DFT results

HSE06 gives B on O's site in rhombohedral LaAlO3 [R-3c] a nearest-neighbour distance dNN of B (neighbour: O), charge +5 of 1.36 Å, an off-centre displacement of the B atom at charge +5 of 2.63 Å, a nearest-neighbour distance dNN of B (neighbour: O), charge +3 of 1.39 Å, an off-centre displacement of the B atom at charge +3 of 0.88 Å, a nearest-neighbour distance dNN of B (neighbour: O), charge +2 of 1.48 Å and an off-centre displacement of the B atom at charge +2 of 0.85 Å.